compound & space group & functional & remark & relative total energy (Ia-3 phase taken as zero) [meV atom⁻¹] \\
\hline
In$_{2}$O$_{3}$ & Pnma, no. 62 & PBEsol & doubtful: it includes the strain energy of another functional's geometry & 216.8 \\